Computed values

| formula | space group | case | functional | softest optical mode frequency at q = 0 (negative if unstable) [cm^-1] |
|---|---|---|---|---|
| niobium disulfide | - | 2D sheet, uniaxial ΔL/L_0 = -1% along the in-plane direction orthogonal to a shortest lattice vector | PET-OMat-S (machine-learned potential) | 179.8 |
| Sr4Hg5La | P4/mmm | - | PBEsol | 26.50 |
| In2Al5As4Bi3 | R3m | - | PET-OMat-S (machine-learned potential) | 18.08 |
| W5Mo4Fe | P4/mmm | - | SevenNet-l3i5 (machine-learned potential) | -28.17 |
| C20H20S2 | P-1 | - | rVV10 | 46.46 |
| TaNb2VN4 | Pmm2 | under 3 GPa pressure | r²SCAN | 183.9 |
| Fe5Ga2Si | I4/mmm | - | PBEsol | 186.7 |
| Ti3MoAl2 | Cmmm | - | PET-MAD-S 1.6 (machine-learned potential) | 84.88 |
| Zn5OTe4 | I-4 | - | SevenNet-0 (machine-learned potential) | 47.44 |
| Pt2Pb5 | R-3m | - | PET-OMAD-S (machine-learned potential) | 33.15 |
| Li2MgHgF6 | P4/mmm | - | PET-MAD-S 1.6+D3(BJ) (machine-learned potential) | -265.7 |
| Ag3Cd2PO6 | C2/m | - | MACE-MPA-0 (machine-learned potential) | 37.07 |
| XeC2O4F2 | C2/m | under 1 GPa pressure | PET-OMat-S+D3(BJ) (machine-learned potential) | 71.18 |
| ordered BaMg2Zn0.5Cd0.5Ni | P4mm | - | PBEsol | 26.93 |
| carbon tetrafluoride | C2/c | - | r2SCAN+D3(BJ) | 34.54 |
| Cs2SrS2O8 | R-3m | - | SevenNet-l3i5 (machine-learned potential) | -48.57 |
| Ca3MgO | Pm-3m | - | HSE06 | 145.7 |
| YTiVIr2 | I-4m2 | - | PBEsol | 113.2 |
| Ge2SnSSe2 | P-3m1 | - | AM05 | -53.72 |
| Rb3CrH6 | Fm-3m | - | N12 | 62.53 |
| Ta8Co | I4/mmm | - | PBEsol | 87.45 |
| NaAuCl4 | C2/c | - | MACE-MPA-0 (machine-learned potential) | 30.05 |
| CaMn2O3 | Cmmm | - | MACE-MPA-0 (machine-learned potential) | -111.6 |
| C6H9N3Te2 | P21 | - | PET-MAD-S 1.6+D3(BJ) (machine-learned potential) | 35.04 |
| Ir3Ni | R-3m | - | MACE-MPA-0 (machine-learned potential) | 78.52 |
| potassium hexafluorobismuthate | R-3 | - | SevenNet-l3i5 (machine-learned potential) | 63.89 |
| Li2InICl2 | I-42m | - | PET-MAD-S 1.6 (machine-learned potential) | 16.58 |
| C5RuSe5 | C2/c | - | rVV10 | 12.95 |
| ordered Si0.5Ge0.5 | P-6m2 | (10-10) in-plane biaxial strain of +1.5%, no out-of-plane cell relaxation | r²SCAN | 66.75 |
| TiWNi2Al4 | Pmm2 | - | PET-OMat-S (machine-learned potential) | 40.14 |
| C8H20AsLiO4 | C2/c | at 3 GPa | r2SCAN+D3(BJ) | 44.70 |
| Cu2HfP2 | P-3m1 | - | PET-OMAD-S (machine-learned potential) | 103.6 |